Calculated properties

- CuAl₃ (C2/m): DFT-r2SCAN density of states within about 0.2 eV of the Fermi level 0.324 states/eV per atom, mean Fermi velocity 11.41 10⁵ m/s, shear modulus (Hill average) 45.65 GPa, Young's modulus (Hill average) 119.7 GPa, Poisson's ratio (Hill average) 0.311, longitudinal speed of sound in a polycrystal 6.378 km/s